{"compound": "H adatom on Ru(0001) precovered with 3.8 CO per nm²", "system": "1.59 nm² cell", "method": "RPBE//rev-vdW-DF2", "remark": "the same calculation in rev-vdW-DF2 missed its lab check on clean surfaces; the clean surface's cell may differ in width", "change in adsorption energy from the clean surface (positive if weaker) [eV]": 0.08}
{"compound": "atomic O adsorbed on Mo(110) precovered with 2.9 (CH3)3CN per nm²", "system": "1.75 nm² cell", "method": "r2SCAN+rVV10//rev-vdW-DF2", "remark": "the same calculation in rev-vdW-DF2 missed its lab check on clean surfaces; the clean surface's cell may differ in width", "change in adsorption energy from the clean surface (positive if weaker) [eV]": -0.10}